First-principles data

compound; space group; case; theory; remark; result
tetragonal Pd12InSn2; No. 87; -; DFT-PBEsol; -; E_f -0.42 eV per atom
triclinic C14H14N4O6; No. 2; under uniaxial strain of +2.4% in the [010] direction; rVV10; -; electron band mass 4.58 m_e
rhombohedral CdZn3O4; No. 166; biaxially strained by -2% in the (0001) plane; DFT-PBEsol; -; "threshold energy for strong absorption (10 per micrometer) 2.593 eV; reflectance at 589 nm 21.20 %; optical constant n at 589 nm 2.669; 589 nm extinction coefficient 0.294; optical constant n at 193 nm 2.177; 193 nm extinction coefficient 0.825"
cubic Pb2ScBiO6; No. 225; -; MS2; doubtful: it includes the strain energy of another functional's geometry; E_f -1.60 eV per atom
monoclinic AgAlTiS4; No. 5; -; HSEsol; -; calculated energy gap 2.02 eV
monoclinic C6H8Cl2N2Ni; No. 13; at a pressure of 1.5 GPa; LDA+U; -; calculated energy gap 2.49 eV
orthorhombic CH4N2Se; No. 26; shear strain of +5.4% between the [100] and [001] directions; EV93; -; electron band mass 2.62 m_e
monoclinic Al3SiCP2N; No. 6; -; DFT-PBEsol; -; E_f -0.52 eV per atom
monoclinic C12H12S4; No. 14; -; r2SCAN+D3(BJ); -; orientationally averaged effective hole mass (harmonic average) 0.857 m_e
monoclinic Ba2BiSb3O8; No. 8; -; r2SCAN+D3(BJ); -; E_f -2.02 eV per atom
TaRu7; Fm-3m; -; hybrid DFT (HSE06); -; DOS within ~0.2 eV of EF 0.626 states/eV per atom
cubic Ta3Zn; No. 223; -; DFT (r2SCAN); doubtful; DOS within ~0.2 eV of EF 1.192 states/eV per atom
rhombohedral RbBrCl2; No. 166; biaxially strained by +2% in the (0001) plane; hybrid DFT (HSE06); -; mean atomic volume 33.3 A^3/atom
cubic CrCo; No. 221; -; DFT (LDA); doubtful; magnetic moment per atom 1.42 Bohr magnetons per atom
tetragonal YbLa2O4I; No. 123; -; DFT (r2SCAN); -; E_f -3.11 eV per atom
cubic Ti3Sn; No. 221; biaxially strained by -0.8% in the (001) plane; DFT (r2SCAN); doubtful; average Fermi velocity 1.904 10⁵ m/s
orthorhombic GeH3Cl; No. 36; -; HSE06+BSE; -; "lowest direct exciton binding energy 1.544 eV; E_opt (first bright exciton) 4.737 eV; n(589 nm) with excitonic effects 1.787"
orthorhombic Sr4Co5Pd3Sn2Ge6; No. 42; -; MACE-MPA-0 (machine-learned potential); -; E_f -0.43 eV per atom
hexagonal Ba2PtCuSb2; No. 187; biaxially strained by -1.5% in the (0001) plane; DFT-PBEsol; -; mean atomic volume 28.1 A^3/atom
W2Mo2SSe7; P3m1; +1.5% biaxial strain in the (0001) plane; rev-vdW-DF2; -; electron band mass 0.69 m_e
orthorhombic Al2NbVO8; No. 51; biaxially strained by +1.2% in the (001) plane; hybrid DFT (HSE06); -; "d_max from O to its first coordination shell 1.839 Å; relative change in the (001) interplanar spacing -1.979 %"
NbVPt14; Imm2; -; DFT (r2SCAN); -; magnetic moment per atom 0.07 Bohr magnetons per atom
Li3CrO3H3; R3; -; DFT-PBEsol; doubtful; electron band mass 4.74 m_e
Na3TeF; Pm-3m; +0.5% biaxial strain in the (001) plane; LMBJ; doubtful; orientationally averaged effective hole mass (harmonic average) 1.148 m_e
tetragonal LiSr2AgO4; No. 123; -; evGW@r2SCAN; -; calculated energy gap 3.21 eV
LaPtPb2Si; I4mm; -; rev-vdW-DF2; -; bulk modulus 68 GPa
orthorhombic Si4CN3; No. 65; -; DFT (r2SCAN); -; DOS within ~0.2 eV of EF 0.231 states/eV per atom
TaNb2Mo8; C2/m; -; SevenNet-l3i5 (machine-learned potential); -; bulk modulus 241 GPa
triclinic C6H6N2O2Te; No. 2; biaxially strained by +2% in the (001) plane; r2SCAN+D3(BJ); -; electron band mass 2.00 m_e
tetragonal CsNaPo; No. 129; -; PET-MAD-S 1.6 (machine-learned potential); -; min. optical phonon freq. at Γ (imag. as negative) 39.17 1/cm
SnSiGe2; Amm2; -; DFT (r2SCAN); -; E_f 0.07 eV per atom
hexagonal Hf3Ti3Ge2Si; No. 189; -; PET-OMat-S (machine-learned potential); -; "Voigt–Reuss–Hill shear modulus 75.91 GPa; VRH Young's modulus 192.0 GPa; second-order elastic constant C11 229.8 GPa; second-order elastic constant C12 89.50 GPa; second-order elastic constant C13 96.26 GPa; second-order elastic constant C33 200.7 GPa"